First-principles data

Within HSE06, the luzonite-type In<sub>0.25</sub>Ga<sub>0.75</sub>As (110) surface (InGaAs<sub>2</sub> termination above Ga<sub>2</sub>As<sub>2</sub>, from the bulk band edges) is found to have an ionisation energy of 5.2 eV.
Within r²SCAN, the (10-1) facet of Li<sub>3</sub>Ba<sub>2</sub>NbN<sub>4</sub> (lithium barium niobium nitride) (C2/c, No. 15) (Ba termination above N) is found to have a surface energy σ of 0.6 J/m2.
Within r²SCAN with HSE06 band edges, a vacancy on the bromine sublattice (V<sub>Br</sub>) in K<sub>3</sub>B<sub>6</sub>O<sub>10</sub>Br (R3m, No. 160) is found to have an emission FWHM at 300 K for hole capture in charge state 0 of 0.49 eV.
Within r²SCAN with HSE06 band edges, lanthanum incorporated on the strontium sublattice (La<sub>Sr</sub>) in Sr<sub>6</sub>Sc<sub>2</sub>Al<sub>4</sub>O<sub>15</sub> (strontium scandium aluminum oxide) (C2, No. 5) (Wyckoff site 2b, x = 0, y = 0.94, z = 0.5, growth conditions minimizing the defect formation energy) (remark: further charges may be stable) is found to have a defect formation energy at mid-gap of -1.30 eV.
Nitrogen on the oxygen site in BaNiO₂ (Cmcm, #63) was studied in r²SCAN with HSE06 band edges, where its number of unpaired electrons (q = 0) equals 1 and its number of unpaired electrons (q = -1) equals 0.00.
Within r²SCAN+rVV10, the (131) surface of Sn5S6 (C2/m) (ending in Sn5S6 over Sn5S6) is found to have a work function of 4.6 eV.
Within r²SCAN, the (001) facet of Te<sub>2</sub>O<sub>5</sub> (ditellurium pentoxide) (P2<sub>1</sub>, No. 4) (O termination above Te) is found to have a surface energy σ of 0.6 J/m2.
Within r²SCAN, the Sc<sub>3</sub>SbSe<sub>2</sub> (13-3) surface (C2/c, No. 15) (Sc<sub>3</sub>SbSe<sub>2</sub> termination above Sc<sub>3</sub>SbSe<sub>2</sub>) is found to have a displacement of surface scandium atoms away from the middle of the slab of -0.28 Å, a displacement of surface selenium atoms away from the middle of the slab of 0.03 Å and a displacement of surface antimony atoms away from the middle of the slab of 0.36 Å.